Computed values

[ωB97X-D3(BJ)] the reactant complex of the gas-phase abstraction MoF5 + CH3 → MoF4 + CH3F, triplet: entropy at 298 K and 1 bar relative to the separated reactants = -124.2 J/(mol K), Mo-C distance (additional bond between the two reactants) = 2.69 Å, Mo-C Mayer bond order (additional bond between the two reactants) = 0.41, total Hirshfeld charge on the first reactant's atoms = -0.17 e, net spin population on the first reactant's atoms = 1.19
[ωB97X-D3(BJ)] intermediate in the gas-phase exchange of ligands between Ta(CH₃)₃Cl₂ and AlH₃ to give TaH(CH₃)₂Cl₂ and AlH₂(CH₃), spin singlet, original and newly formed bonds coexisting: entropy at 298 K and 1 bar relative to the separated reactants = -159.5 J/(mol K), Ta-Al distance (additional bond between the two reactants) = 2.84 Å, Ta-Al Mayer bond order (additional bond between the two reactants) = 0.34, total Hirshfeld charge on the first reactant's atoms = 0.09 e
[ωB97X-D3(BJ)] reactant complex of the gas-phase reaction Ru(C2H5)Cp(CO)2 + Si(OH)(NH2)3 → Ru(OSi(NH2)3)(C2H5)(CO)2 + CpH, singlet; second reactant: a molecular model of a silanol on nitride; surface modeled: silicon nitride: entropy at 298 K and 1 bar relative to the separated reactants = -182.7 J/(mol K), total Hirshfeld charge on the first reactant's atoms = 0.08 e
[ωB97X-D3(BJ)] the product complex of the gas-phase ligand exchange Ga(CH3)3 + AlI3 → Ga(CH3)2I + Al(CH3)I2, singlet: entropy at 298 K and 1 bar relative to the separated reactants = -170.1 J/(mol K), Ga-I distance (additional bond between the two reactants) = 2.70 Å, Ga-I Mayer bond order (additional bond between the two reactants) = 0.53, total Hirshfeld charge on the first reactant's atoms = -0.05 e
[ωB97X-D3(BJ)] reactant complex (RC) for the ligand-exchange reaction Al(CH₃)₂Cl + BH₃ → AlH(CH₃)₂ + BH₂Cl in the gas phase, singlet state: entropy at 298 K and 1 bar relative to the separated reactants = -159.8 J/(mol K), Al-B distance (additional bond between the two reactants) = 2.13 Å, Al-B Mayer bond order (additional bond between the two reactants) = 0.36, C-B distance (additional bond between the two reactants) = 1.70 Å, C-B Mayer bond order (additional bond between the two reactants) = 0.81, total Hirshfeld charge on the first reactant's atoms = 0.20 e
[ωB97X-D3(BJ)] intermediate in the gas-phase exchange of ligands between Ni(CH₂CHCH₂)₂ and AlH₃ to give NiH(CH₂CHCH₂) and AlH₂(CH₂CHCH₂), spin singlet, original and newly formed bonds coexisting: entropy at 298 K and 1 bar relative to the separated reactants = -142.5 J/(mol K), Ni-Al distance (additional bond between the two reactants) = 2.57 Å, Ni-Al Mayer bond order (additional bond between the two reactants) = 0.26, total Hirshfeld charge on the first reactant's atoms = 0.15 e
[ωB97X-D3(BJ)] reactant complex (RC) for the ligand-exchange reaction MoF₆ + AlH₃ → MoHF₅ + AlH₂F in the gas phase, singlet state: entropy at 298 K and 1 bar relative to the separated reactants = -97.7 J/(mol K), total Hirshfeld charge on the first reactant's atoms = 0.22 e
[ωB97X-D3(BJ)] intermediate of the gas-phase ligand exchange Hf(N(CH3)2)4 + BH3 → HfH(N(CH3)2)3 + BH2N(CH3)2, spin singlet, original and newly formed bonds coexisting: entropy at 298 K and 1 bar relative to the separated reactants = -184.9 J/(mol K), Hf-B distance (additional bond between the two reactants) = 2.44 Å, Hf-B Mayer bond order (additional bond between the two reactants) = 0.34, Hf-H distance (additional bond between the two reactants) = 2.27 Å, Hf-H Mayer bond order (additional bond between the two reactants) = 0.17, total Hirshfeld charge on the first reactant's atoms = 0.22 e
[ωB97X-D3(BJ)] product complex of the gas-phase silylation Pt(MeCp)(CH3)3 + SiH4 → Pt(SiH3)(CH3)3 + MeCpH, singlet; MeCpH: 1-methylcyclopentadiene: entropy at 298 K and 1 bar relative to the separated reactants = -161.9 J/(mol K), C-Si distance (additional bond between the two reactants) = 2.25 Å, C-Si Mayer bond order (additional bond between the two reactants) = 0.52, total Hirshfeld charge on the first reactant's atoms = 0.01 e
[ωB97X-D3(BJ)] product-side complex on the gas-phase ligand-exchange pathway from AlH(CH₃)₂ + Al(C₂H₅)₃ to AlH(C₂H₅)(CH₃) + Al(C₂H₅)₂(CH₃), singlet state: entropy at 298 K and 1 bar relative to the separated reactants = -190.2 J/(mol K), Al-Al distance (additional bond between the two reactants) = 2.57 Å, Al-Al Mayer bond order (additional bond between the two reactants) = 0.27, H-Al distance (additional bond between the two reactants) = 1.73 Å, H-Al Mayer bond order (additional bond between the two reactants) = 0.46, total Hirshfeld charge on the first reactant's atoms = 0.10 e
[ωB97X-D3(BJ)] intermediate in the gas-phase exchange of ligands between Rh(CH₂CHCH₂)₃ and AlH₃ to give RhH(CH₂CHCH₂)₂ and AlH₂(CH₂CHCH₂), spin singlet, original and newly formed bonds coexisting: entropy at 298 K and 1 bar relative to the separated reactants = -152.7 J/(mol K), Rh-Al distance (additional bond between the two reactants) = 2.95 Å, Rh-Al Mayer bond order (additional bond between the two reactants) = 0.23, total Hirshfeld charge on the first reactant's atoms = 0.20 e
[ωB97X-D3(BJ)] exit-channel complex of the gas-phase MoO₂I₂ + Si₂H₆ → MoO₂(SiH₃)I + SiH₃I silylation, singlet state: entropy at 298 K and 1 bar relative to the separated reactants = -142.2 J/(mol K), total Hirshfeld charge on the first reactant's atoms = -0.11 e